First-principles data

Q: What does DFT-PBEsol give for W3Cu2Al3 in P3m1?
A: The elastic stiffness constant C33 is 303.8 GPa, the elastic stiffness constant C44 is 57.71 GPa, the polycrystalline Poisson's ratio ν (Hill average) is 0.360, the polycrystalline longitudinal sound velocity is 4.651 km s⁻¹, the transverse elastic wave velocity in the polycrystal is 2.173 km s⁻¹ and the θD from elastic constants is 292.9 K.

Q: What does DFT-PBEsol give for Cd6HgTe7 in R3m?
A: The elastic stiffness constant C33 is 67.73 GPa, the elastic stiffness constant C44 is 12.25 GPa, the polycrystalline Poisson's ratio ν (Hill average) is 0.347, the polycrystalline longitudinal sound velocity is 3.136 km s⁻¹, the transverse elastic wave velocity in the polycrystal is 1.519 km s⁻¹ and the θD from elastic constants is 156.5 K.

Q: What does DFT-PBEsol give for Ta2Ag in P4/nmm?
A: The elastic stiffness constant C33 is 250.4 GPa, the elastic stiffness constant C44 is 71.39 GPa, the polycrystalline Poisson's ratio ν (Hill average) is 0.343, the polycrystalline longitudinal sound velocity is 4.272 km s⁻¹, the transverse elastic wave velocity in the polycrystal is 2.088 km s⁻¹ and the θD from elastic constants is 270.1 K.

Task: estimate the rVV10 result for Sn3TeSe5 in P3m1.
Answer: elastic stiffness constant C33 32.28 GPa, elastic stiffness constant C44 8.03 GPa and polycrystalline Poisson's ratio ν (Hill average) 0.324

Q: What does DFT-PBEsol give for CuHf2As3 in P-4m2?
A: The elastic stiffness constant C33 is 211.6 GPa, the elastic stiffness constant C44 is 33.66 GPa, the polycrystalline Poisson's ratio ν (Hill average) is 0.312, the polycrystalline longitudinal sound velocity is 4.456 km s⁻¹, the transverse elastic wave velocity in the polycrystal is 2.330 km s⁻¹ and the θD from elastic constants is 298.7 K.

Q: What does DFT-HSE06 give for BaAlCuAs2 in I-4m2?
A: The elastic stiffness constant C33 is 106.0 GPa, the elastic stiffness constant C44 is 21.57 GPa, the polycrystalline Poisson's ratio ν (Hill average) is 0.282, the polycrystalline longitudinal sound velocity is 4.208 km s⁻¹, the transverse elastic wave velocity in the polycrystal is 2.317 km s⁻¹ and the θD from elastic constants is 273.5 K.

Q: What does DFT-HSE06 give for Co2Cd2Ge in P-3m1?
A: The elastic stiffness constant C33 is 118.0 GPa, the elastic stiffness constant C44 is 58.45 GPa, the polycrystalline Poisson's ratio ν (Hill average) is 0.341, the polycrystalline longitudinal sound velocity is 4.331 km s⁻¹, the transverse elastic wave velocity in the polycrystal is 2.127 km s⁻¹ and the θD from elastic constants is 283.7 K.

Task: estimate the DFT-PBEsol result for Mg2InGa3O8 in R-3m.
Answer: elastic stiffness constant C33 309.8 GPa, elastic stiffness constant C44 63.09 GPa, polycrystalline Poisson's ratio ν (Hill average) 0.308, polycrystalline longitudinal sound velocity 6.943 km s⁻¹, transverse elastic wave velocity in the polycrystal 3.659 km s⁻¹ and θD from elastic constants 547.3 K

Task: estimate the DFT-PBEsol result for LaScSb in I4/mmm.
Answer: elastic stiffness constant C33 125.9 GPa, elastic stiffness constant C44 24.20 GPa, polycrystalline Poisson's ratio ν (Hill average) 0.295, polycrystalline longitudinal sound velocity 4.257 km s⁻¹, transverse elastic wave velocity in the polycrystal 2.294 km s⁻¹ and θD from elastic constants 252.1 K

Task: estimate the DFT-PBEsol result for Zr4PdLi in P4/mmm.
Answer: elastic stiffness constant C33 69.73 GPa, elastic stiffness constant C44 60.31 GPa, polycrystalline Poisson's ratio ν (Hill average) 0.275, polycrystalline longitudinal sound velocity 4.336 km s⁻¹, transverse elastic wave velocity in the polycrystal 2.417 km s⁻¹ and θD from elastic constants 295.7 K

Q: What does DFT-PBEsol give for NaCaAsO4 in I-4?
A: The elastic stiffness constant C33 is 70.73 GPa, the elastic stiffness constant C44 is 15.10 GPa, the polycrystalline Poisson's ratio ν (Hill average) is 0.325, the polycrystalline longitudinal sound velocity is 4.432 km s⁻¹, the transverse elastic wave velocity in the polycrystal is 2.258 km s⁻¹ and the θD from elastic constants is 290.7 K.

Q: What does DFT-PBEsol give for RhCuAl2 in P63mc?
A: The elastic stiffness constant C33 is 217.5 GPa, the elastic stiffness constant C44 is 42.17 GPa, the polycrystalline Poisson's ratio ν (Hill average) is 0.329, the polycrystalline longitudinal sound velocity is 5.906 km s⁻¹, the transverse elastic wave velocity in the polycrystal is 2.979 km s⁻¹ and the θD from elastic constants is 411.1 K.

Q: What does DFT-PBEsol give for HfPdNi2Ge2 in P4mm?
A: The elastic stiffness constant C33 is 244.5 GPa, the elastic stiffness constant C44 is 20.41 GPa, the orientationally averaged unscreened plasma frequency is 3.332 eV, the ħω_p,ab is 3.591 eV, the (ρλ)_avg over directions is 11.47 10⁻¹⁶ Ω m² and the basal-plane ρλ is 10.10 10⁻¹⁶ Ω m².

Q: What does DFT-PBEsol give for BaLaNi2As2 in P-3m1?
A: The elastic stiffness constant C33 is 122.6 GPa, the elastic stiffness constant C44 is 38.70 GPa, the polycrystalline Poisson's ratio ν (Hill average) is 0.301, the polycrystalline longitudinal sound velocity is 4.410 km s⁻¹, the transverse elastic wave velocity in the polycrystal is 2.352 km s⁻¹ and the θD from elastic constants is 281.4 K.

Task: estimate the DFT-PBEsol result for Al2BiSe in R-3m.
Answer: elastic stiffness constant C33 83.42 GPa, elastic stiffness constant C44 35.74 GPa, polycrystalline Poisson's ratio ν (Hill average) 0.329, polycrystalline longitudinal sound velocity 3.891 km s⁻¹, transverse elastic wave velocity in the polycrystal 1.964 km s⁻¹ and θD from elastic constants 232.3 K

Task: estimate the DFT-PBEsol result for Cs2PoI6 in I4/m.
Answer: elastic stiffness constant C33 12.32 GPa, elastic stiffness constant C44 4.91 GPa, polycrystalline Poisson's ratio ν (Hill average) 0.350, polycrystalline longitudinal sound velocity 1.775 km s⁻¹, transverse elastic wave velocity in the polycrystal 0.852 km s⁻¹ and θD from elastic constants 80.37 K

Task: estimate the DFT-PBEsol result for B5N4P in I-4m2.
Answer: elastic stiffness constant C33 642.1 GPa, elastic stiffness constant C44 344.4 GPa, polycrystalline Poisson's ratio ν (Hill average) 0.145, calculated Vickers hardness (empirical relation) 43.97 GPa, polycrystalline longitudinal sound velocity 14.33 km s⁻¹ and transverse elastic wave velocity in the polycrystal 9.236 km s⁻¹

Task: estimate the DFT-PBEsol result for Hf3N in P6322.
Answer: elastic stiffness constant C33 297.6 GPa, elastic stiffness constant C44 83.95 GPa, polycrystalline Poisson's ratio ν (Hill average) 0.282, polycrystalline longitudinal sound velocity 4.520 km s⁻¹, transverse elastic wave velocity in the polycrystal 2.492 km s⁻¹ and θD from elastic constants 321.6 K

Q: What does DFT-PBEsol give for Ba2LiCu in P4/mmm?
A: The elastic stiffness constant C33 is 18.28 GPa, the elastic stiffness constant C44 is 10.72 GPa, the orientationally averaged unscreened plasma frequency is 3.515 eV, the ħω_p,ab is 3.717 eV, the unscreened plasma frequency along c is 3.073 eV and the (ρλ)_avg over directions is 16.98 10⁻¹⁶ Ω m².

Q: What does DFT-r2SCAN give for SrRhAl4Si2 in P4/mmm?
A: The elastic stiffness constant C33 is 166.0 GPa, the elastic stiffness constant C44 is 65.80 GPa, the polycrystalline Poisson's ratio ν (Hill average) is 0.240, the polycrystalline longitudinal sound velocity is 6.625 km s⁻¹, the transverse elastic wave velocity in the polycrystal is 3.876 km s⁻¹ and the θD from elastic constants is 485.2 K.

Q: What does DFT-PBEsol give for Sr2AgZn in P4/mmm?
A: The elastic stiffness constant C33 is 47.89 GPa, the elastic stiffness constant C44 is 19.91 GPa, the orientationally averaged unscreened plasma frequency is 4.981 eV, the ħω_p,ab is 4.955 eV, the unscreened plasma frequency along c is 5.033 eV and the (ρλ)_avg over directions is 12.13 10⁻¹⁶ Ω m².

Q: What does DFT-PBEsol give for In3GaAl3As7 in R3m?
A: The elastic stiffness constant C33 is 125.1 GPa, the elastic stiffness constant C44 is 29.03 GPa, the polycrystalline Poisson's ratio ν (Hill average) is 0.278, the calculated Vickers hardness (empirical relation) is 5.013 GPa, the polycrystalline longitudinal sound velocity is 4.724 km s⁻¹ and the transverse elastic wave velocity in the polycrystal is 2.621 km s⁻¹.

Task: estimate the DFT-PBEsol result for Ir2Cu2Pd in R-3m.
Answer: elastic stiffness constant C33 394.5 GPa, elastic stiffness constant C44 81.49 GPa, polycrystalline Poisson's ratio ν (Hill average) 0.308, polycrystalline longitudinal sound velocity 5.048 km s⁻¹, transverse elastic wave velocity in the polycrystal 2.657 km s⁻¹ and θD from elastic constants 373.8 K

Q: What does CAM-B3LYP+SOC give for LaBiGa2O6 in R3?
A: The elastic stiffness constant C33 is 221.5 GPa, the elastic stiffness constant C44 is 60.32 GPa, the polycrystalline Poisson's ratio ν (Hill average) is 0.293, the polycrystalline longitudinal sound velocity is 5.424 km s⁻¹, the transverse elastic wave velocity in the polycrystal is 2.935 km s⁻¹ and the θD from elastic constants is 426.3 K.